DFT results

Calculations on the (100) orthorhombic Cd<sub>2</sub>Hg<sub>2</sub>ZnS<sub>5</sub> surface (space group Imm2, #44) (4.1 Å film) with revPBE+D3 yield a surface energy γ of 0.49 J/m2.
With MEAM (force field), we obtain for the (010) monoclinic MgAl<sub>5</sub> surface (space group C2/m, #12) (4.4 Å film) a surface energy γ of 0.75 J/m2.
With MACE-MPA-0 (machine-learned potential), we obtain for the (11-20) rhombohedral cadmium hafnate surface (space group R3c, #161) (11.0 Å film) a surface energy γ of 1.09 J/m2.
With r2SCAN, we obtain for the (110) tetragonal Ti<sub>2</sub>AuCu surface (space group P4mm, #99) (4.5 Å film) (remark: doubtful: it includes the strain energy of another functional's geometry) a surface energy γ of 1.76 J/m2.
Calculations on the (010) surface of Ga3AlN2P2 (space group Cm) (5.3 Å film) with PET-MAD-S 1.6+D3(BJ) (machine-learned potential) yield a surface energy γ of 1.23 J/m2.
Calculations on the (10-10) trigonal RuAl<sub>2</sub> surface (space group P-3m1, #164) (4.9 Å film) with PBE (remark: doubtful: it includes the strain energy of another functional's geometry) yield a surface energy γ of 1.50 J/m2.
Calculations on the (100) surface of rutile TiO2 (space group P42/mnm) (11.5 Å film) with LDA (remark: doubtful: it includes the strain energy of another functional's geometry) yield a surface energy γ of 1.12 J/m2. Measurements on TiO2 (rutile, P42/mnm) find a mean surface energy of 2.2 J/m² (anhydrous surface).
Calculations on the (100) orthorhombic magnesium silicon nitride surface (space group Pna2<sub>1</sub>, #33) (7.9 Å film) with PBE+D3 (remark: doubtful: it includes the strain energy of another functional's geometry) yield a surface energy γ of 2.30 J/m2.
With rigid-ion Morse (force field), we obtain for the (100) monoclinic MgZn<sub>2</sub>O<sub>3</sub> surface (space group C2/m, #12) (4.5 Å film) a surface energy γ of 2.00 J/m2.
Calculations on the (100) tetragonal GeSc<sub>2</sub>Te<sub>4</sub> surface (space group I-4m2, #119) (5.9 Å film) with PBE yield a surface energy γ of 0.15 J/m2.
Calculations on the (110) tetragonal WGeSi surface (space group I4mm, #107) (11.5 Å film) with PBEsol yield a surface energy γ of 2.25 J/m2.
With PBEsol+U, we obtain for the (100) orthorhombic titanium orthosilicate surface (space group Cmmm, #65) (9.4 Å film) (remark: doubtful: it includes the strain energy of another functional's geometry) a surface energy γ of 1.00 J/m2.
Calculations on the (010) orthorhombic TiGeO<sub>4</sub> surface (space group Cmmm, #65) (16.1 Å film) with vdW-DF-cx (remark: doubtful: it includes the strain energy of another functional's geometry) yield a surface energy γ of 1.26 J/m2.
With PET-MAD-S 1.6 (machine-learned potential), we obtain for the (0001) rhombohedral Nb<sub>2</sub>WMo<sub>2</sub> surface (space group R-3m, #166) (4.6 Å film) a surface energy γ of 3.25 J/m2.
With r2SCAN, we obtain for the (0001) α-titanium surface (9.2 Å film) a surface energy γ of 2.19 J/m2. Experimentally, Ti (P63/mmc) has a mean surface energy of 1.7 J/m².
With PBE, we obtain for the (110) bcc indium metal surface (10.7 Å film) a surface energy γ of 0.29 J/m2. In the lab, In (I4/mmm) shows a mean surface energy of 0.63 J/m² (generally measured just below melting point).
Calculations on the (11-20) trigonal MgHgZnS<sub>3</sub> surface (space group P3m1, #156) (4.0 Å film) with PBEsol yield a surface energy γ of 0.30 J/m2.
Calculations on the (11-20) surface of CoSe (space group P63/mmc) (7.1 Å film) with SevenNet-l3i5 (machine-learned potential) yield a surface energy γ of 0.07 J/m2.
Calculations on the (010) orthorhombic AlBN<sub>2</sub> surface (space group Pmc2<sub>1</sub>, #26) (20.1 Å film) with PBEsol (remark: doubtful: it includes the strain energy of another functional's geometry) yield a surface energy γ of 2.92 J/m2.
Calculations on the (010) orthorhombic Ca<sub>2</sub>AgGa surface (space group Amm2, #38) (8.2 Å film) with PET-OMat-S (machine-learned potential) yield a surface energy γ of 0.58 J/m2.
With PBE+D3(BJ), we obtain for the (0001) beta-tritin tetranitride surface (3.5 Å film) (remark: doubtful: it includes the strain energy of another functional's geometry) a surface energy γ of 0.99 J/m2.
With SevenNet-0 (machine-learned potential), we obtain for the (010) orthorhombic Pb<sub>3</sub>SSe<sub>2</sub> surface (space group Immm, #71) (12.1 Å film) a surface energy γ of 0.12 J/m2.
With r2SCAN, we obtain for the (001) surface of CoFe (space group Imma) (7.9 Å film) (remark: doubtful: it includes the strain energy of another functional's geometry) a surface energy γ of 2.55 J/m2.
Calculations on the (100) tetragonal LiAuO surface (space group I4/mmm, #139) (13.8 Å film) with PBE+D3(BJ)+SOC (remark: doubtful: it includes the strain energy of another functional's geometry) yield a surface energy γ of 1.94 J/m2.